Calculated properties

According to MACE-MPA-0 (machine-learned potential), ZrGeHf4O12 (#23) has a volume of 23 Å³/atom.